Calculated properties

Compound, System, Functional, Remark, Result
amorphous oxide with a metal composition of In:Ga:Zn = 1:4:1, "Ga atom (bonded to 4 O; 2.64 Å from the defect) at an O vacancy holding two H (charge 0; as two H on metals; the missing O was bonded to 1 In, 1 Ga and 1 Zn; nearest metals Ga at 1.7 Å, Zn at 2.1 Å, In at 2.3 Å, Ga at 3.3 Å and Ga at 3.7 Å)", LAK on r²SCAN geometries, such values missed their lab check; a learned potential made the glass, ⁷¹Ga QCC (C_Q) -13.6 MHz
amorphous indium gallium oxide with an atomic In:Ga ratio of 1:5, "Ga atom (bonded to 4 O; 3.70 Å from the defect) at interstitial H (charge -1; as H on metal; nearest metals Ga at 1.6 Å, Ga at 2.9 Å, In at 3.4 Å, In at 3.4 Å and Ga at 3.5 Å)", r²SCAN, such values missed their lab check; a learned potential made the glass; usually not the lowest form at this charge, ⁷¹Ga QCC (C_Q) 11.4 MHz; quadrupole asymmetry parameter η 0.62
amorphous Ga2O3, "Ga atom (bonded to 4 O; 3.29 Å from the defect) at an O vacancy (charge 0; the missing O was bonded to 3 Ga; nearest metals Ga at 1.4 Å, Ga at 1.7 Å, Ga at 2.3 Å, Ga at 3.3 Å and Ga at 3.4 Å)", LAK on r²SCAN geometries, such values missed their lab check; a learned potential made the glass; includes a lasting rearrangement of the glass, ⁷¹Ga QCC (C_Q) -15.7 MHz